We ran GGA-PBE on InGa3O6 (R3) and found that its electron effective mass is 0.18 electron masses.